First-principles data

rev-vdW-DF2//r2SCAN+rVV10 predicts that the reaction SiH3(g) + H* → SiH4(g) (abstraction by a radical) at a surface Si atom on H/Si(111) (calculated in a cell of 1.15 square nanometers) (remark: not checked against measurements) has a pre-reaction adsorption energy (negative = energetically favorable) of -0.19 eV, a reaction energy after byproduct desorption, relative to the separated reactants of -0.53 eV, a ΔE (separated reactants → adsorbed products, before desorption) of -0.70 eV and a gaseous product desorption energy of 0.17 eV.

rev-vdW-DF2//r2SCAN+rVV10 gives the etch step (*CH2)(*O)2SiF + H2O(g) → (*O)2SiF(OH) + *CH3 (H2O breaking the Si-C back bond; CH2 in place of one of the site's O neighbours) on α-cristobalite SiO2(101) with 4.9 single silanols per nm² (1.63 nm² cell) (remark: not checked against measurements) an adsorption energy of the reactant in the initial state, negative when bound of -0.55 eV and an E(product) − E(separated reactants) of 0.12 eV.